Task: estimate the r²SCAN+rVV10 result for the reaction O-H* + SiH3(NSi2H6) → O-SiH3* + disilazane on methylated amorphous SiO2 (a model of SiOCH), with 2.8 Si-CH3 and 1.4 OH per nm² (1.45 nm² cell) (remark: one patch of a glass that a learned potential made; the slab may have a lower form).
Answer: final-state (FS) bond length of the new Si–O bond 1.64 Å